A lithium interstitial paired with a substitutional zinc impurity at the gallium site (Liᵢ–Zn_Ga) in wurtzite gallium mononitride (charge 0, atom: Zn with 4 N at 1.93 to 2.11 Å and 1 Li at 2.24 Å, part of the defect) was studied in r2SCAN ΔSCF (remark: such values missed their lab check, which had only other elements), where its Zn 2p core-level shift with respect to Zn_Ga in the -1 charge state equals 0.80 eV, its Zn 2p initial-state CLS vs. Zn_Ga (q = -1) equals 0.86 eV and its final-state relaxation contribution to the Zn 2p BE shift (reference: Zn on the Ga sublattice at charge -1) equals -0.06 eV. Within r²SCAN, Ir on Ga's site in zinc-blende GaP [F-43m] (in its lowest form at each charge) (remark: the spin is unsure; not checked against measurements) is found to have a (-/0) charge transition level above the VBM of 0.88 eV, a pressure coefficient of the (0/-1) charge transition level with respect to the valence band edge of 10 meV/GPa and a pressure coefficient of the (0/-1) transition level relative to the conduction band, as depth below the CBM of -29 meV/GPa. An O atom (bonded to 3 Ga; 2.69 Å from the defect) (the lower in shift of 2 such) at an O vacancy (charge +2; the missing O was bonded to 3 Ga; nearest metals Ga at 1.9 Å, Ga at 2.4 Å, Ga at 2.7 Å, Ga at 3.0 Å and Ga at 3.2 Å) in amorphous Ga2O3 was studied in r²SCAN (remark: not checked against measurements; a learned potential made the glass; without the cell's charged background, about 0.2 eV higher per unit of positive charge; with the core hole its sign may differ), where its initial-state O 1s core-level binding energy shift relative to the O average in the defect-free film equals 0.17 eV and its change in the atom's initial-state O 1s binding energy on introducing the defect equals 0.41 eV. Within r2SCAN with HSE06 band edges, a substitutional manganese impurity at the hafnium site (Mn_Hf) in HfZrO₄ (hafnium zirconate) [P1̄, No. 2] (alloy with an ordered atomic arrangement) (remark: the carriers may be the host's own; a charge may not be stable; a further charge may be stable; this method missed its lab check) is found to have a highest thermodynamically stable charge state of 2 e. cleavage of hydrogen from surface-bound CH₂NH, with CHNH and H both staying adsorbed, on Ni₂Al₃(101̄1) terminated by aluminum was studied in r2SCAN+rVV10//rev-vdW-DF2 (remark: not checked against measurements), where its ΔE_r (each adsorbed species calculated separately) equals -0.18 eV. Within GGA-PBEsol, a 3-atom Sb cluster on Pt(111) (unreacted with the surface) (remark: the same calculation in r2SCAN+rVV10 missed its lab check; a larger cell may hold a lower, longer shape) is found to have an energy difference between heaped or upright and flat-lying structures (former minus latter) of 2.88 eV. Within r2SCAN+rVV10, a freestanding HfO₂ membrane with (100) faces and 6 cation layers, derived from the polar oIII polymorph (Pca2_1) (polarization axis c, 1×2 in-plane supercell, no surface passivation, 1 Hf replaced by Ca plus 1 O vacancy per 51 Å², substitution in the cation layer nearest the surface) (remark: not checked against measurements; the doped film is only metastable) is found to have a Ca incorporation energy per Ca (rock-salt CaO in, monoclinic HfO₂ out) of -0.164 eV per Ca and a Δ(E_vac,near − E_vac,far) on doping (faces near to and far from the dopants) of -0.90 eV. Within r2SCAN+rVV10, a free-standing Hf₀.₅Zr₀.₅O₂ slab (parent phase: tetragonal P42/nmc, orientation: (101), cation layers: 6) (indexed on a 3.6 × 3.6 × 5.2 Å cell, Hf and Zr in alternate planes, with 2 H2O taken up on each face, doped with 2 Y for Hf and 1 O vacancy per 45 Å² cell, dopants in the outermost cation layer at the face with the higher vacuum level before doping) (remark: not checked against measurements; sensitive to the arrangement of H; the k-mesh can miss a band edge) is found to have an ionisation energy at the face with the higher vacuum level before doping of 5.57 eV, an ionisation energy at the face with the lower vacuum level before doping of 6.90 eV, an electron affinity on the side that had the higher vacuum level in the undoped film of 0.93 eV, an electron affinity at the face with the lower pre-doping vacuum level of 2.26 eV and a calculated band gap (counting any surface states) of 4.64 eV.